CrCoCl6 in R-3
functional: SCAN
remark: doubtful: it includes the strain energy of another functional's geometry
E_f: -1.1 eV atom⁻¹

Si3Ge4 in C2/m
functional: Tersoff (force field)
volume: 21 Å^3/atom

C12H12S4 in P21/c, at 2 GPa
functional: optB88-vdW
calculated minimum direct energy gap: 1.215 eV

MnGeBr4 in C2/m
functional: r2SCANh
magnetization M: 0.8 μB per atom

molybdenum monoarsenide in Cmcm
functional: DFT-LDA
N(E) within ~0.4 eV of EF: 0.701 states/eV per atom

GaTi3C in Pm-3m, +1.5% biaxial strain in the (001) plane
functional: DFT (PBEsol)
N(E) within ~0.2 eV of EF: 0.638 states/eV per atom
energy relative to the unstrained structure: 7.567 meV atom⁻¹
mean biaxial stress (tension positive): 5.574 GPa

ZnCdGeSe4 in I-4
functional: r2SCAN meta-GGA
remark: doubtful
hole effective mass (harmonic mean over directions): 0.349 m_e

Bi2ZrTi3P2 in P-6m2, at 10 GPa
functional: HSE06 hybrid DFT
volume: 18 Å^3/atom

BaNa4As2 in R-3m
functional: DFT-LDA
calculated minimum direct energy gap: 0.478 eV

HgMg2SSe2 in Cmc21
functional: DFT (PBEsol)
calculated minimum direct energy gap: 1.503 eV

Sc2Ge3 in Immm
functional: r2SCAN meta-GGA
volume: 19 Å^3/atom

C5FeO5 in C2/c, at 1.5 GPa
functional: HSE06+D3
average electron effective mass: 3.08 m_e